Simulation summary

WNi3 [P63/mmc], (0001) surface, 8.4 Å film / vdW-DF-cx / mean density of states in a window of roughly ±0.2 eV centred on EF 0.752 states/eV per atom
HfTiNi₂Si₂ [Pmn2₁, orthorhombic], (100) facet, 3.7 Å film / DFT (PBEsol) / mean density of states in a window of roughly ±0.2 eV centred on EF 0.833 states/eV per atom
CaYRh2 [P4/mmm], (110) surface, 4.8 Å film / DFT-LDA / mean density of states in a window of roughly ±0.2 eV centred on EF 0.567 states/eV per atom
VTaC₂ [C2/m, monoclinic], (100) facet, 12.9 Å film / r2SCAN+SOC / mean density of states in a window of roughly ±0.2 eV centred on EF 0.416 states/eV per atom